Simulation summary

At the r²SCAN level, MgPd5P (space group P4/mmm) shows a ħΩ_p of 4.2 eV, a root-mean-square Fermi velocity of 0.63 ×10⁶ m/s, a logarithmic average phonon frequency ω_log of 16 meV, a root-mean-square phonon energy ħω_2 weighted by electron–phonon coupling of 22 meV, an electron-phonon coupling constant λ times mean square phonon energy of 83 meV² and a phonon energy at which the cumulative electron-phonon coupling λ(ω) reaches half its total of 16 meV. According to r2SCAN+SOC, conduction-band electrons in MgAs2O6 (space group P-31m) has a S at carrier concentration 1e+18 cm⁻³ and T = 300 K of -374 μV/K, a S at carrier concentration 1e+19 cm⁻³ and T = 300 K of -186 μV/K and a S at carrier concentration 1e+20 cm⁻³ and T = 300 K of -56 μV/K.